1. AuCs3Ge4 in Pmmn, +1.2% (001) biaxial strain: MACE-MPA-0+D3(BJ) (machine-learned potential) E(ε) − E(0) 1.205 meV/atom, ⟨σ∥⟩ (tension positive) 0.434 GPa
2. B1 common salt, +2.25% (110) biaxial strain: PET-OMAD-S (machine-learned potential) E(ε) − E(0) 3.316 meV/atom, ⟨σ∥⟩ (tension positive) 1.040 GPa
3. ScAuAl in P-62c, +1.6% biaxial strain in the (10-10) plane: DFT-HSE06 (remark: doubtful: the k-mesh, or the interpolation on it, may be too coarse) E(ε) − E(0) 5.365 meV/atom
4. Pb5Se7SnZn in R3m, +2% strain along the [0001] axis, no transverse cell relaxation: BEEF-vdW E(ε) − E(0) 0.763 meV/atom, stress along the uniaxial loading direction (positive for tension) 0.460 GPa
5. strontium pyrotantalate in Cmc21, +0.75% [010] uniaxial strain: SevenNet-l3i5 (machine-learned potential) E(ε) − E(0) 0.335 meV/atom, stress along the uniaxial loading direction (positive for tension) 1.111 GPa
6. trirutile-type Bi2MgO6, -1.5% [110] uniaxial strain: SevenNet-l3i5 (machine-learned potential) E(ε) − E(0) 1.967 meV/atom, stress along the uniaxial loading direction (positive for tension) -3.162 GPa
7. Ag2S4SnSr in I222, -2.4% strain along the [010] axis, no transverse cell relaxation: PET-OMAD-S+D3(BJ) (machine-learned potential) E(ε) − E(0) 2.910 meV/atom, stress along the uniaxial loading direction (positive for tension) -1.847 GPa
8. Ba2CdN2 in I4/mmm, +1% strain along the [110] axis, no transverse cell relaxation: DFT-PBEsol E(ε) − E(0) 0.553 meV/atom, stress along the uniaxial loading direction (positive for tension) 0.880 GPa
9. GaIn6N7 in R3, -2.4% [1-100] uniaxial strain: GFN1-xTB (tight binding) E(ε) − E(0) 2.756 meV/atom, stress along the uniaxial loading direction (positive for tension) -2.205 GPa
10. RbUO3Cl in P21/m, +3% uniaxial strain along [100]: PBEsol+SOC E(ε) − E(0) 2.445 meV/atom, stress along the uniaxial loading direction (positive for tension) 1.236 GPa
11. LaOS in Cmce, +3.6% [100]/[001] shear strain: PET-MAD-S 1.6 (machine-learned potential) E(ε) − E(0) 2.148 meV/atom, shear stress 0.963 GPa
12. Cu4P3S4 in P-1, -0.8% (001) biaxial strain: DFT-r2SCAN E(ε) − E(0) 0.723 meV/atom, ⟨σ∥⟩ (tension positive) -0.883 GPa
13. Hf4S3Se7Sn in P3m1, -1.6% [1-100] uniaxial strain: PET-MAD-S 1.6+D3(BJ) (machine-learned potential) E(ε) − E(0) 2.230 meV/atom, stress along the uniaxial loading direction (positive for tension) -1.841 GPa
14. CoNi2PtSi4 in Pm, -1% [100] uniaxial strain: PET-OMat-S (machine-learned potential) E(ε) − E(0) 0.620 meV/atom, stress along the uniaxial loading direction (positive for tension) -1.605 GPa
15. B3C5U4 in Pmm2, +2.4% [100] uniaxial strain: PET-MAD-S 1.6 (machine-learned potential) E(ε) − E(0) 4.553 meV/atom, stress along the uniaxial loading direction (positive for tension) 5.240 GPa
16. purple plague (gold dialuminide), -1% [110] uniaxial strain: MACE-MPA-0 (machine-learned potential) E(ε) − E(0) 0.752 meV/atom, stress along the uniaxial loading direction (positive for tension) -1.281 GPa
17. Co3PtNi2 in P2/m, +2.25% uniaxial strain along [010]: PET-OMat-S (machine-learned potential) E(ε) − E(0) 5.059 meV/atom, stress along the uniaxial loading direction (positive for tension) 5.815 GPa
18. Ti4NiRh in P4/mmm, -3% biaxial strain in the (001) plane, other dimensions held: PET-OMAD-S (machine-learned potential) E(ε) − E(0) 29.68 meV/atom, ⟨σ∥⟩ (tension positive) -11.72 GPa
19. nickel disilicide in Fm-3m, +1.5% (001) biaxial strain: SevenNet-l3i5 (machine-learned potential) E(ε) − E(0) 1.223 meV/atom, ⟨σ∥⟩ (tension positive) 1.021 GPa
20. AuPTe in Cm, +2.4% [010] uniaxial strain: PET-OMat-S (machine-learned potential) (remark: doubtful: it relaxed to a cell whose proportions differ from the given one's by over 8%) E(ε) − E(0) 4.907 meV/atom, stress along the uniaxial loading direction (positive for tension) 2.590 GPa
21. Cu2In2STe3 in C2, +0.8% [001] uniaxial strain: PET-OMat-S (machine-learned potential) E(ε) − E(0) 0.189 meV/atom, stress along the uniaxial loading direction (positive for tension) 0.265 GPa
22. As3Ga2In3Sb2 in Imm2, +3% strain along the [010] axis, no transverse cell relaxation: DFT-PBEsol E(ε) − E(0) 7.165 meV/atom, stress along the uniaxial loading direction (positive for tension) 2.681 GPa
23. TaIrCo4 in F-43m, -1.5% biaxial strain in the (001) plane: DFT-PBEsol E(ε) − E(0) 7.735 meV/atom, ⟨σ∥⟩ (tension positive) -6.711 GPa
24. trizinc dinitride in Fmmm, -3.6% strain along the [001] axis, no transverse cell relaxation: PET-MAD-S 1.6 (machine-learned potential) E(ε) − E(0) 17.38 meV/atom, stress along the uniaxial loading direction (positive for tension) -14.04 GPa